First-principles data

HSE06-D3(BJ)//r2SCAN+rVV10 run on H-terminated Si(111) with one H per top-layer Si atom, etch step (*Si)GeH3 + HCl(g) → *SiH + GeH3Cl(g) (HCl breaking the last Ge-Si back bond), 1.15 nm² cell (remark: r2SCAN+rVV10 missed its lab check on barriers) finished: intrinsic barrier from the adsorbed state = 1.67 eV, transition-state energy vs. reactants at infinite separation = 1.49 eV, transition-state energy relative to the adsorbed products = 1.76 eV, max_(i<j) (E_j − E_i) along the reaction path, including desorption = 1.67 eV
r2SCAN+rVV10 run on 2×1 reconstruction of the clean Ge(001) surface, reaction C2H2(g) → C2H2* (addition to dangling bonds; one C atom bonds to each site) at neighbouring atoms of two dimers in one row (bare Ge and bare Ge), 2.56 nm² cell (remark: this method missed its lab check on barriers) finished: forward reaction barrier from the adsorbed state = 0.79 eV, saddle-point energy relative to the separated reactants = 0.26 eV, barrier for the reverse reaction = 0.52 eV
ωB97M-V//r2SCAN+rVV10 with a CCSD(T) cluster correction run on amorphous SiO₂ with a surface OH concentration of 4.1 × 10¹⁴ cm⁻², etch step (*O)2Si(OH)2 + HCl(g) → (*O)2SiCl(OH) + H2O(g) (HCl replacing OH), at a site where one Si atom starts bonded to O at 1.60, O at 1.63, O at 1.64, O at 1.64 Å, 1.45 nm² cell (remark: r2SCAN+rVV10 missed its lab check on barriers; one patch of a glass that a learned potential made; one site of one small amorphous model; the surface is metastable, as it has a lower form) finished: intrinsic barrier from the adsorbed state = 0.89 eV, transition-state energy vs. reactants at infinite separation = 0.60 eV, transition-state energy relative to the adsorbed products = 0.37 eV
rev-vdW-DF2//r2SCAN+rVV10 run on bare Ru(0001), reaction Ta(NMe2)5 → C10H29N5Ta* + H* (by C-H scission; Ta(NMe2)5 = pentakis(dimethylamido)tantalum), 1.01 nm² cell (remark: r2SCAN+rVV10 missed its lab check on barriers) finished: transition-state energy relative to the adsorbed state = 0.21 eV, E_TS − E(separated reactants) = -1.46 eV
rev-vdW-DF2//r2SCAN+rVV10 run on hydroxylated β-Ga₂O₃(010) with a terminal-OH coverage of 5.8 per nm² and a bridging-OH coverage of 5.8 per nm², reaction OH* + aniline → NHPh* + H2O (surface group's replacement), 1.37 nm² cell (remark: not checked against measurements; a higher saddle may lie on the way; the barrier may be largely the molecule's release from another site) finished: forward reaction barrier from the adsorbed state = 1.00 eV, saddle-point energy relative to the separated reactants = -0.16 eV, energy barrier of the reverse surface reaction, from adsorbed products = 0.05 eV, ΔE‡_overall, largest rise from any state to a subsequent one, desorption step included = 1.36 eV
RPBE//r2SCAN+rVV10 run on (001)-oriented SnF₄ surface, ligand transfer F* + Al(CH3)3 → CH3* + AlF(CH3)2, which hands CH3 to a top Sn atom (originally bonded to 6 F), 1.65 nm² cell (remark: r2SCAN+rVV10 missed its lab check on barriers; a higher saddle may lie on the way; a lower path may exist; its electronic state is in doubt) finished: intrinsic barrier from the adsorbed state = 0.57 eV
RPBE//r2SCAN+rVV10 run on bare Al(111), reaction MoO2Cl2 → MoOCl2* + O* (dissociative adsorption), 1.10 nm² cell (remark: r2SCAN+rVV10 missed its lab check on barriers; a barrierless path may exist; a higher saddle may lie on the way; a lower path may exist; a structure isn't fully relaxed; other bonds change too; the saddle covers only a later part of the step) finished: activation energy from the start of the reaction path = 0.08 eV
RPBE//r2SCAN+rVV10 run on otherwise H-capped (0001) surface of the 4H polytype of SiC, reaction CH3* + H* → CH2* + H2(g) (elimination from an adsorbed fragment; the group's H leaves with the other site's H, and its C atom bonds to that site) at two neighbouring top atoms (Si-CH3 and Si-H), 0.98 nm² cell (remark: not checked against measurements) finished: reaction barrier = 3.65 eV, reverse energy barrier from the product state before desorption = 1.35 eV